{"formula": "niobium nickel boride (NbNiB2)", "sg": "Pnma", "case": "(102) slab, ISPIN = 1", "xc": "r2SCAN", "surface energy [J/m²]": 3.17}
{"formula": "Nb12AlSiSb2", "sg": "Fm-3", "case": "(111) surface", "xc": "PBEsol", "surface energy [J/m²]": 2.23}
{"formula": "(221)-oriented Nb6GeSb surface", "sg": "Pm-3", "xc": "r2SCAN", "surface energy [J/m²]": 2.03}
{"formula": "(101)-oriented magnesium dihydride surface", "sg": "I41/amd", "xc": "r2SCAN", "surface energy [J/m²]": 0.45}
{"formula": "scandium technetium carbide (ScTc3C)", "sg": "Pm-3m", "case": "(111) slab", "xc": "PBEsol", "surface energy [J/m²]": 2.49}
{"formula": "barium lanthanum titanium oxide (BaLa4Ti4O15)", "sg": "P-3c1", "case": "(01-16) slab", "xc": "r2SCAN", "surface energy [J/m²]": 1.11}
{"formula": "Nb6SnBi intermetallic", "sg": "Pm-3", "case": "(100) slab", "xc": "PBEsol", "surface energy [J/m²]": 2.06}
{"formula": "(110)-oriented palladium(II) oxide chloride surface", "sg": "I41/amd", "xc": "r2SCAN+rVV10", "surface energy [J/m²]": 0.66}
{"formula": "Sn6As2P3S", "sg": "Cmmm", "case": "(001) surface", "xc": "r2SCAN", "surface energy [J/m²]": 0.40}
{"formula": "(331)-oriented strontium dihydride surface", "sg": "Fm-3m", "xc": "r2SCAN", "surface energy [J/m²]": 0.48}
{"formula": "LiAlH4", "sg": "Cmmm", "case": "(100) surface", "xc": "r2SCAN", "surface energy [J/m²]": 0.14}
{"formula": "LiMgAlH6", "sg": "P321", "case": "(30-32) surface", "xc": "r2SCAN", "surface energy [J/m²]": 0.63}
{"formula": "(100)-oriented Dy(OH)2Cl surface", "sg": "P21/m", "xc": "r2SCAN+rVV10", "surface energy [J/m²]": 0.56}
{"formula": "SrSnP", "sg": "P4/nmm", "case": "(110) surface", "xc": "r2SCAN", "surface energy [J/m²]": 0.42}
{"formula": "(010)-oriented alpha-beryllium dihydride surface", "sg": "Ibam", "xc": "r2SCAN", "surface energy [J/m²]": 0.22}
{"formula": "(213)-oriented K2OsO2Cl4 surface", "sg": "I4/mmm", "xc": "r2SCAN+rVV10", "surface energy [J/m²]": 0.20}
{"formula": "niobium gallium telluride (Nb6GaTe)", "sg": "Pm-3", "case": "(100) slab", "xc": "PBEsol", "surface energy [J/m²]": 2.15}
{"formula": "(100)-oriented NaCl-type mercury polonide surface", "xc": "r2SCAN+rVV10", "surface energy [J/m²]": 0.37}
{"formula": "TiAu2Cd", "sg": "Fm-3m", "case": "(211) surface", "xc": "PBEsol", "surface energy [J/m²]": 1.41}
{"formula": "(101)-oriented weberite-type La3TaO7 surface", "sg": "Cmcm", "case": "same orientation, cut at a different position", "xc": "r2SCAN", "remark": "may be polar", "surface energy [J/m²]": 1.14}
{"formula": "LaAuCd intermetallic", "sg": "P-62m", "case": "(11-21) slab, same orientation, cut at a different position", "xc": "r2SCAN", "surface energy [J/m²]": 0.96}
{"formula": "ScCuCd intermetallic", "sg": "P-62m", "case": "(11-21) slab, same orientation, cut at a different position", "xc": "PBEsol", "surface energy [J/m²]": 1.34}
{"formula": "Hg2Cd intermetallic", "sg": "I4/mmm", "case": "(112) slab", "xc": "r2SCAN", "surface energy [J/m²]": 0.41}
{"formula": "(110)-oriented antiperovskite Nd3InC surface", "xc": "r2SCAN", "surface energy [J/m²]": 1.05}